| Crystal | Symmetry | Method | Remark | Magnetic moment [μB/atom] |
|---|---|---|---|---|
| Sc₂Co₃Ge₅ | Cmc2₁ | r2SCAN meta-GGA | - | 0.00 |
| Ba₈IrO₂ | C2/m | r2SCAN meta-GGA | the magnetic order is undecided | 0.05 |
| LuMoO₄ | C2/c | r2SCAN meta-GGA | - | 0.00 |
| Ni12CuGe3 | P4/mmm | r2SCAN meta-GGA | the magnetic order is undecided | 0.20 |
| Ca3Sn2O7 | Cmc21 | r²SCAN+rVV10 | - | 0.00 |
| Co₇Ni₃ | Amm2 | r2SCAN meta-GGA | - | 1.51 |
| Ca₇FeRu₁₆O₄₈ | P3̄1m | r2SCAN meta-GGA | the magnetic order is undecided | 0.06 |
| Cs₂SnP₂ | Ibam | r2SCAN meta-GGA | - | 0.00 |
| Ce₂ZnBi₄ | P4̄m2 | r²SCAN+rVV10 | - | 0.01 |
| MnGe2Se4 | R-3m | r2SCAN meta-GGA | - | 0.00 |
| gadolinium diboride | P6/mmm | r2SCAN meta-GGA | - | 2.47 |
| ilmenite-type magnesium metagermanate | - | PBE0 | - | 0.00 |
| V₂Rh₅Si | P4/mmm | r2SCAN meta-GGA | the magnetic order is undecided | 0.06 |
| YIrSi | Pnma | r2SCAN meta-GGA | - | 0.00 |
| Mn₃SiC | R3̄m | r2SCAN meta-GGA | - | 0.00 |
| ordered Hf₀.₅Zr₀.₅Se₀.₅S₂.₅ | Pm | r2SCAN meta-GGA | - | 0.00 |
| In2TeS4 | I4/m | r2SCAN meta-GGA | - | 0.00 |
| Tl₄ThTe₄ | C2/m | r2SCAN meta-GGA | - | 0.00 |
| ZrNi₄Au | F4̄3m | r2SCAN meta-GGA | the magnetic order is undecided | 0.10 |
| W₂O₃I₄ | C2/m | r²SCAN+D4 | the magnetic order is undecided | 0.03 |
| TiMoSi | Pnma | r2SCAN meta-GGA | - | 0.00 |
| La₃Pd₄Al₇ | C2/m | r²SCAN+rVV10 | - | 0.00 |
| Cd3TeS2 | Cmc21 | r²SCAN+rVV10 | - | 0.00 |
| CaCu₄Si₃ | P4/mmm | r2SCAN meta-GGA | - | 0.00 |
| UNiIr2 | P4/mmm | r2SCAN meta-GGA | - | 0.09 |
| layered hexagonal MgMoN₂ | - | r2SCAN meta-GGA | - | 0.00 |
| ordered Ta₀.₇₅Nb₀.₂₅VO₅ | Pm | r2SCAN meta-GGA | - | 0.00 |
| γ-brass Au₅Zn₈ | - | r2SCAN meta-GGA | - | 0.00 |
| Y₁₆CrMo₁₅O₄₈ | P1̄ | r²SCAN+U | - | 0.00 |
| InSi₂Sb | I4̄2d | r²SCAN+rVV10 | - | 0.00 |
| BSe | R-3m | r2SCAN meta-GGA | - | 0.00 |
| Cu2MgSiSe3S | Pmn21 | r²SCAN+rVV10 | - | 0.00 |